Computed values

With r2SCAN meta-GGA, we obtain for K4NaZn3F12 (Im-3m) a states at the Fermi level per eV per atom of its element (Zn 3d) of 0.71 and a states at the Fermi level per eV per atom of its element (F 2p) of 0.33.
With r2SCAN meta-GGA, we obtain for CaYAl4 (F-43m) a states at the Fermi level per eV per atom of its element (Ca 3d) of 0.45, a states at the Fermi level per eV per atom of its element (Y 4d) of 0.94 and a states at the Fermi level per eV per atom of its element (Al 3p) of 0.33.